{"compound": "TiBr4 adsorbed on bare cubic TaN(100), distorted", "system": "coverage 0.65 per nm², intact", "method": "r2SCAN+rVV10", "remark": "this method missed its lab check; the thin slab distorts; the surface is metastable, as it has a lower form", "ΔE_ads (negative means binding) [eV]": -5.30}
{"compound": "HCN adsorbed on the Ru(0001) surface", "method": "rev-vdW-DF2", "remark": "this method missed its lab check", "binding energy to the surface (negative if bound) [eV]": -2.05, "formation energy relative to CH4(g), NH3(g) and H2(g) [eV]": 1.16}
{"compound": "NH3 on the bare dimer-reconstructed (100) surface of diamond, (2×1) with symmetric dimers", "system": "coverage 0.99 per nm², intact", "method": "r2SCAN+rVV10", "remark": "this method missed its lab check", "ΔE_ads (negative means binding) [eV]": -1.02}
{"compound": "SiMe3(OH) adsorbed on α-quartz SiO2(0001) with 9.7 geminal silanols per nm²", "system": "coverage 0.70 per nm², intact", "method": "RPBE-D3//r2SCAN+rVV10", "remark": "the same calculation in r2SCAN+rVV10 missed its lab check", "ΔE_ads (negative means binding) [eV]": -0.62}